Calculated properties

We ran HISS on O vacancy close to the Ge(001)/GeO2 interface (4.8 Å into the amorphous GeO2 from interface 1, at a site bonded to 2 Ge) (remark: one site in one model; shallow levels aren't counted) and found that its q for all EF within the Ge band gap is 0.00 e.
When interstitial H near the interface of HfO2 on Ge(001) (0.5 Å into the Ge from interface 2, the lower (001) face of Ge against HfO2, bonded to 1 O at charge +1, bonded to 1 O at charge -1) is calculated with hybrid DFT (HSE06) (remark: one site in one model; shallow levels aren't counted; its depth differs with its charge), the q for all EF within the Ge band gap is 1 e.